First-principles data

Task: estimate the DFT (r2SCAN) result for tetragonal Sb2AlP2As (space group I4/mmm, No. 139) (remark: doubtful).
Answer: N(E) within ~0.2 eV of E_F 0.173 states/eV per atom